DFT results

## amorphous InGaZnO4 (cooled at 3 K/ps), Ga atom (bonded to 4 O; 3.04 Å from the defect) at an O vacancy with one H 2.3 Å away (charge -1; as H on metal; the missing O was bonded to 2 In and 1 Ga; the metals nearest to the vacant site are Ga at 1.4 Å, In at 1.8 Å, In at 2.2 Å, Ga at 3.3 Å and Zn at 3.5 Å)
DFT (r2SCAN) results
remark: such values missed their lab check; a learned potential made the glass; metals trap two of the electrons, and in HSE06 such forms are almost never as stable as charge +1
⁷¹Ga NMR quadrupolar coupling parameter C_Q: -25.9 MHz
η (EFG): 0.79

## amorphous Ga-Zn oxide (Ga:Zn = 1:1), Ga atom (bonded to 4 O at 1.80 to 1.88 Å) (the higher in coupling of 2 such), defect-free, quenched sample 6
r2SCAN with semicore states results
remark: such values missed their lab check; a learned potential made the glass; the sign means little, as η is near 1
⁷¹Ga NMR quadrupolar coupling parameter C_Q: -11.6 MHz

## amorphous Ga-Zn oxide (Ga:Zn = 2:1), Ga atom (bonded to 4 O; 2.92 Å from the defect) at interstitial H (charge -1; as a hydroxyl; nearest metals Zn at 2.2 Å, Zn at 2.5 Å, Ga at 2.5 Å, Ga at 2.7 Å and Ga at 2.7 Å)
HSE06 on r2SCAN geometries results
remark: such values missed their lab check; a learned potential made the glass; the structure isn't a minimum in HSE06; metals trap two of the electrons; includes a lasting rearrangement of the glass
⁷¹Ga NMR quadrupolar coupling parameter C_Q: 5.0 MHz

## amorphous In-Ga-Zn oxide (In:Ga:Zn = 3:2:1), Ga atom (bonded to 5 O; 3.13 Å from the defect) at an O vacancy holding one H (charge +1; as H on metal; the missing O was bonded to 1 In, 1 Ga and 1 Zn; nearest metals Ga at 1.8 Å, Zn at 1.9 Å, In at 2.3 Å, Ga at 3.2 Å and Ga at 3.5 Å)
LAK on r2SCAN geometries results
remark: such values missed their lab check; a learned potential made the glass
⁷¹Ga NMR quadrupolar coupling parameter C_Q: -23.4 MHz

## amorphous Ga2O3, Ga atom (bonded to 5 O at 1.89 to 2.01 Å), quenched structure 5, no defects
r2SCAN with semicore states results
remark: such values missed their lab check; a learned potential made the glass
⁷¹Ga NMR quadrupolar coupling parameter C_Q: 6.7 MHz

## amorphous oxide of In and Ga in the atomic ratio 1:2, Ga atom (bonded to 4 O; to 6 O without the defect; 2.44 Å from the defect) at an O vacancy holding one H (charge -1; as H on metal; the missing O was bonded to 3 Ga; nearest metals Ga at 1.9 Å, Ga at 2.1 Å, Ga at 2.4 Å, Ga at 2.7 Å and Ga at 3.4 Å)
LAK on r2SCAN geometries results
remark: such values missed their lab check; a learned potential made the glass; it may ionize in a larger cell; metals trap two of the electrons, and in HSE06 such forms are almost never as stable as charge +1
⁷¹Ga NMR quadrupolar coupling parameter C_Q: 24.0 MHz

## amorphous oxide of Ga and Zn in the atomic ratio 5:1, Ga atom (bonded to 5 O at 1.87 to 2.18 Å), quenched structure 5, no defects
r2SCAN with semicore states results
remark: such values missed their lab check; a learned potential made the glass
⁷¹Ga NMR quadrupolar coupling parameter C_Q: -21.5 MHz

## amorphous phase of In-Ga-Zn-O with 2:3:1 cation stoichiometry, Ga atom (with a share of the trapped electrons; neighbours O at 1.88, 1.88 and 2.07 Å; nearest metal In at 2.72 Å; 1.45 Å from the defect) at an O vacancy (charge 0; the missing O was bonded to 2 In and 1 Ga; nearest metals Ga at 1.5 Å, In at 2.4 Å, In at 2.5 Å, Zn at 2.9 Å and Ga at 2.9 Å)
HSE06 on r2SCAN geometries results
remark: such values missed their lab check; a learned potential made the glass
⁷¹Ga NMR quadrupolar coupling parameter C_Q: 23.5 MHz
η (EFG): 0.12

## amorphous In-Ga oxide (In:Ga = 1:5), Ga atom (bonded to 4 O; 3.67 Å from the defect) at interstitial H (charge -1; as a hydroxyl; nearest metals Ga at 2.4 Å, Ga at 2.7 Å, In at 2.7 Å, Ga at 2.8 Å and In at 3.2 Å)
DFT (r2SCAN) results
remark: such values missed their lab check; a learned potential made the glass; it may ionize in a larger cell; metals trap two of the electrons, and in HSE06 such forms are almost never as stable as charge +1
⁷¹Ga NMR quadrupolar coupling parameter C_Q: 32.4 MHz
η (EFG): 0.56

## amorphous phase of In-Ga-Zn-O with 1:4:1 cation stoichiometry, Ga atom (neighbours O at 1.83, 1.85 and 1.86 Å; H at 1.71 Å; nearest metal In at 3.04 Å; 1.71 Å from the defect) at an O vacancy holding one H (charge +1; as H on metal; the missing O was bonded to 2 Ga and 1 Zn; nearest metals Ga at 1.9 Å, Ga at 1.9 Å, Zn at 2.3 Å, Zn at 3.6 Å and Zn at 3.7 Å)
DFT (r2SCAN) results
remark: such values missed their lab check; a learned potential made the glass
⁷¹Ga NMR quadrupolar coupling parameter C_Q: 12.7 MHz
η (EFG): 0.72

## amorphous In-Ga oxide (In:Ga = 2:1), Ga atom (bonded to 5 O at 1.84 to 2.05 Å), defect-free, quenched sample 4
r2SCAN with semicore states results
remark: such values missed their lab check; a learned potential made the glass
⁷¹Ga NMR quadrupolar coupling parameter C_Q: 16.6 MHz

## amorphous In-Ga-Zn oxide (In:Ga:Zn = 1:2:1), Ga atom (bonded to 4 O; 3.27 Å from the defect) at interstitial H (charge +1; as a hydroxyl; nearest metals Ga at 2.3 Å, Ga at 2.6 Å, In at 2.7 Å, Ga at 2.8 Å and In at 3.0 Å)
HSE06 on r2SCAN geometries results
remark: such values missed their lab check; a learned potential made the glass
⁷¹Ga NMR quadrupolar coupling parameter C_Q: 24.6 MHz